First-principles data

hybrid DFT (HSE06) gives AgMnO$_2$ (Cmcm) a clamped-ion dielectric permittivity ε(∞) of 5.80, an optical refractive index of 2.41, a n$_{max}$ − n$_{min}$ of 0.315, a below-gap reflectance of 0.171 and an optical polarizability of 7.42 Å³ per formula unit.

r2SCAN+U and HSE06 predicts that AgCuFeF$_6$ (C2/c) has a clamped-ion dielectric permittivity ε(∞) of 2.51, an ionic dielectric constant of 4.52, an optical refractive index of 1.58, a n$_{max}$ − n$_{min}$ of 0.076, a below-gap reflectance of 0.051 and an optical polarizability of 9.92 Å³ per formula unit.

hybrid DFT (HSE06) predicts that BaCa$_2$ZnS$_4$ (Cmcm) has a clamped-ion dielectric permittivity ε(∞) of 4.65, an optical refractive index of 2.16, a n$_{max}$ − n$_{min}$ of 0.037, a below-gap reflectance of 0.134 and an optical polarizability of 25.4 Å³ per formula unit.

r2SCAN+U and HSE06 gives Ni(BF$_4$)F (C2/c) a clamped-ion dielectric permittivity ε(∞) of 2.00, an ionic dielectric constant of 1.94, an optical refractive index of 1.41, a n$_{max}$ − n$_{min}$ of 0.041, a below-gap reflectance of 0.029 and an optical polarizability of 4.83 Å³ per formula unit.